| formula | space group | case | theory | remark | ¹¹⁵In isotropic hyperfine constant [MHz] | b(¹¹⁵In) (A∥ = a + 2b) [MHz] |
|---|---|---|---|---|---|---|
| bixbyite In2O3 | Ia-3 | Cr on the In site, charge +1, spin 1, on the In site with 6 O at a mean 2.19 Å, about C2 symmetry, nucleus: In with 6 O at 2.12 to 2.32 Å, 3.82 Å from the atom with the most spin, mean of 2 alike | r2SCAN on HSE06 geometries | the isotropic part lacks core polarization | 17.1 | 0.68 |